{"compound": "hexagonal HfCuZn", "space_group": "P-62m, no. 189", "method": "vdW-DF3-opt2", "remark": "doubtful: it includes the strain energy of another functional's geometry", "heat of formation [eV atom⁻¹]": -0.25}
{"compound": "rhombohedral PtAuBi2 (11-20) surface", "space_group": "R-3m, no. 166", "system": "thickness t = 4.0 Å", "method": "PBEsol", "workfunction [eV]": 4.11}
{"compound": "MgNi2In4", "space_group": "R-3m", "system": "Zn substituting for Ni, 1 in 8", "method": "r2SCAN", "density of states within about 0.4 eV of the Fermi energy [states/eV per atom]": 0.432}
{"compound": "monoclinic CaLaO4", "space_group": "Cm, no. 8", "method": "MACE-MPA-0 (machine-learned potential)", "remark": "without LO-TO splitting", "highest phonon wavenumber at q = 0 (without LO–TO splitting) [1/cm]": 937}
{"compound": "cubic Mn2RuSn (110) surface", "space_group": "F-43m, no. 216", "system": "thickness t = 8.6 Å", "method": "PBEsol", "remark": "doubtful", "density of states within about 0.2 eV of the Fermi energy [states/eV per atom]": 0.749, "spin polarization near E_F [%]": 8.45, "largest on-site spin moment [Bohr magnetons]": 3.413}
{"compound": "monoclinic Ti3GeO8", "space_group": "P2, no. 3", "system": "neutral oxygen vacancy (site 3 of 4), vs. pure elements, 24 atoms/cell", "method": "r2SCAN", "ΔE_f [eV]": 4.24}
{"compound": "tetragonal BaTaRuAs2", "space_group": "I-4m2, no. 119", "system": "aluminum incorporated on the arsenic sublattice, substitution level 1/10", "method": "PBEsol", "substitutional energy [eV]": 1.69}
{"compound": "monoclinic MgRuO4", "space_group": "P21/c, no. 14", "method": "PBEsol", "average volume per atom [Å3/atom]": 10.5}
{"compound": "ilmenite lithium niobate", "system": "barium incorporated on the niobium sublattice, substitution level 1/8", "method": "PBEsol", "total spin magnetic moment of the cell [Bohr magnetons]": 3, "largest on-site spin moment [Bohr magnetons]": 0.494}
{"compound": "tetragonal MoAlSb", "space_group": "I4mm, no. 107", "method": "PBEsol", "heat of formation [eV atom⁻¹]": -0.18}
{"compound": "V5Pd", "space_group": "C2/m", "system": "(010) surface, 9.1 Å film", "method": "r2SCAN+SOC", "calculated band gap E_g [eV]": 0.00}
{"compound": "rhombohedral SnSi6C7", "space_group": "R3, no. 146", "method": "M06-HF", "calculated widest DOS gap near the Fermi level E_F [eV]": 7.186, "calculated E_LUMO − E_HOMO [eV]": 7.186}